Computed values

Task: estimate the r2SCAN+rVV10 result for the band of the antisymmetric N-H stretch of weakly hydrogen-bonded NH2 bonded to Al (3 modes per cell) at the reacting site after the step N-H* + HfCl4 → N-HfCl3* + HCl on saturated AlN(10-10) with one Al–NH2 bond per topmost Al and one N–H bond per topmost N (0.9 nm² cell) (remark: noisy force constants; the product may have lower forms).
Answer: longitudinal interatomic force constant (Cartesian IFC) of the bond 41.1 eV/Å²